First-principles data

We ran vdW-DF2 on BiSbAsP (P1) (remark: doubtful: it includes the strain energy of another functional's geometry) and found that its formation energy referenced to the Pm phases of BiSbAs2 and BiSbP2 is 2.106 meV per atom.